First-principles data

rev-vdW-DF2//r2SCAN+rVV10 predicts that the reaction Si-H* + Si2Cl6 → Si-Cl* + SiH(SiCl3)Cl2 (ligand's swap with surface hydrogen; SiCl3 = trichlorosilyl) on Si(100)-(2×1), with one H on each dimer atom (1.18 nm² cell) (remark: not checked against measurements) has an adsorption energy E_ads of the reactant (negative = exothermic) of -0.52 eV, a ΔE_rxn (separated reactants → separated products) of -0.01 eV, a ΔE (separated reactants → adsorbed products, before desorption) of -0.44 eV and a desorption energy E_des of the gaseous product of 0.42 eV.
r2SCAN+rVV10 predicts that the etch step (*O)SiF3 + COF2(g) → *OCOF + SiF4(g) (COF2 breaking the last Si-O back bond; once the site has reacted with 2 HF) on α-cristobalite SiO2(101) surface with a coverage of 4.9 F/nm² (cell area 1.63 nm²) (remark: not checked against measurements) has an adsorption energy E_ads before reaction (negative = exothermic) of -0.43 eV, a ΔE (separated reactants → separated products) of -0.08 eV, a ΔE on going from isolated reactants to isolated products at the preferred site among those tested of -0.26 eV and an energy of the adsorbed products relative to the separated reactants of -0.42 eV.